Computed values

At the r2SCAN+rVV10 with HSE06 band edges level, antimony-site carbon (CSb) in tetragonal MgSnSb2 (space group #122) (in the growth regime where the defect forms most readily) shows a defect formation energy with E_F halfway between the VBM and CBM of 2.75 eV.

At the r2SCAN level, the monoclinic Cu2Nb8O21 (010) surface (space group #12) (terminated by a half-occupied layer of Cu over 6 O) shows a surface energy γ of 0.78 J/m^2.